OFR2 predicts that Fe substituting for Co (next to 9 Co and 3 Cu) in Co4Ag5Cu3 (P3m1) (8.33% Fe) has a density of states within about 0.4 eV of the Fermi level of 0.638 states/eV per atom, a spin polarisation near the Fermi level of -52.97 %, a net spin moment of the cell of 22.13 μB and a largest spin moment on one atom of 2.844 μB.
PBEsol predicts that the (11-20) surface of W2RuNi2Si4 (P3m1) (7.8 Å film) has a surface energy of 2.02 J/m2.
HISS gives Ga5Al2As2Sb5 (P1) a calculated widest gap near the Fermi level of 1.127 eV and a calculated gap between filled and empty levels of 1.127 eV.
PBEsol predicts that a Ta-on-Sn substitution in chalcopyrite-type zinc tin antimonide (site fraction 1/8) has a substitution energy of 2.42 eV.
r2SCAN+rVV10 predicts that Mg₄As₃ (I4̄3d) has a density of states within about 0.4 eV of the Fermi level of 0.489 states/eV per atom.
PBEsol predicts that the (1 1 0) surface plane of GaInYLa (P4mm) (d_slab = 5.2 Å) has a work function of 3.07 eV.
BEEF-vdW gives NiZr₃ (Cmcm) a density of states within about 0.4 eV of the Fermi level of 1.117 states/eV per atom.
r2SCAN predicts that the (110) surface of PtSbAs (P21/c) (8.8 Å film) has a work function of 4.60 eV.
HISS predicts that AgGaO2 (Pna21) has a calculated widest gap near the Fermi level of 2.788 eV and a calculated gap between filled and empty levels of 2.788 eV. As measured, it has a band gap of 2.1 eV (β).
r2SCAN gives the (0 0 1) surface plane of Ru₂V₅ (C2/m) (d_slab = 13.1 Å) a surface energy of 3.19 J/m2.
PBEsol predicts that the (1 0 0) surface plane of RbO₄Br (Pnma) (d_slab = 14.1 Å) has a surface energy of 0.16 J/m2.
PBEsol+DMFT gives BaFeCoP2 (I-4m2) a largest lasting moment of a d shell in the paramagnet of 0.145 μB, a largest instantaneous moment of a d shell of 1.705 μB and a mass enhancement of the quasiparticles of 1.235.
PET-OMat-S+D3(BJ) (machine-learned potential) predicts that neutral interstitial As in ordered GaP₀.₁₂₅As₀.₅Sb₀.₃₇₅ (R3m) (48-atom supercell, elemental reference states) has a formation energy of 2.48 eV.
r2SCAN+D3(BJ) predicts that a Gd-on-Bi substitution in rhombohedral bismuth selenide (site fraction 1/14) has a net spin moment of the cell of 7 μB and a largest spin moment on one atom of 7.025 μB.
MACE-MPA-0 (machine-learned potential) predicts that PtTa (P4/mmm) (remark: without LO-TO splitting) has a highest zone-center phonon of 158 cm-1.
r2SCAN+rVV10 gives a Pt-on-Pd substitution in CsCl-type AlPd (site fraction 1/16) a substitution energy of -0.27 eV.
HISS predicts that the (0 0 1) surface plane of TiZrGe (I4/mmm) (d_slab = 7.4 Å) has a work function of 3.31 eV.
PBEsol predicts that Pd substituting for Ni in CoNi2CuAl4 (R-3m) (1 in 8) has a density of states within about 0.4 eV of the Fermi level of 0.382 states/eV per atom.
BEEF-vdW gives a (100) slab of CrP₂ (chromium diphosphide) (thickness ~7 Å, Mo replacing the outermost Cr atoms) a calculated band gap of 0.00 eV.
PBEsol gives Zr12AlIn5N6 (P-62m) a density of states within about 0.4 eV of the Fermi level of 0.393 states/eV per atom and an energy of mixing from Zr2InN and Zr2AlN in the P63/mmc structure of 2.756 meV/atom.
r2SCAN+D3(BJ) predicts that Cd substituting for Sb (5-fold site) in Sr2Ir4SnSb3 (C222) (1 in 9) (remark: doubtful: it includes the strain energy of another functional's geometry) has a substitution energy of 1.66 eV.
PBEsol predicts that the (1 0 1) surface plane of ZnCuHf₄ (P4/mcc) (d_slab = 3.9 Å) has a work function of 3.89 eV.
HSE06 predicts that the (100) surface of RaAgSF (P4/nmm) (4.3 Å film) has a surface energy of 0.51 J/m2.
r2SCAN+rVV10 predicts that a 2D sheet of Pt₃CoSe₈ (R3̄m) (1 ML) has a mean distance to the nearest neighbour of 2.430 Å, a height between the outermost atoms of 2.749 Å and a lattice constant a of 7.182 Å.
SCAN+rVV10 gives In₄PtIrSc₂ (Amm2) a density of states within about 0.4 eV of the Fermi level of 0.424 states/eV per atom.
r2SCAN+rVV10 predicts that a neutral O vacancy (site 4 of 14) in alpha-yttrium disilicate (P1̄) (44-atom supercell, elemental reference states) (remark: doubtful: it includes the strain energy of another functional's geometry) has a formation energy of 6.36 eV.
LDA predicts that Zn₆Cu₆Mg (P6/mmm) has a density of states within about 0.4 eV of the Fermi level of 0.279 states/eV per atom.
r2SCAN gives Ir₂Si (Pnma) a volume of 13.4 Å³/atom.
r2SCAN gives a S-on-Ge substitution in zinc-blende Si₀.₅Ge₀.₅ (site fraction 1/27) a lattice constant a of 5.543 Å, a mean distance from the doped site to its 4 nearest neighbours of 2.463 Å and a change in volume per atom of -0.101 %.
rVV10 gives TiHf₂Te₆ (R3̄) a density of states within about 0.2 eV of the Fermi level of 0.444 states/eV per atom, a shear modulus (Hill average) of 18.92 GPa, a Young's modulus (Hill average) of 47.01 GPa, an elastic constant C11 of 72.66 GPa, an elastic constant C12 of 17.01 GPa and an elastic constant C13 of 16.00 GPa.
HISS predicts that a neutral Ti antisite on the Zr site in ordered Zr₀.₄Ti₀.₆C (R3̄m) (supercell of 40 atoms) has a density of states within about 0.4 eV of the Fermi level of 0.090 states/eV per atom.
LAK predicts that Al substituting for In in SrPt4In (F-43m) (1 in 4) (remark: doubtful: it includes the strain energy of another functional's geometry) has a substitution energy of 0.35 eV.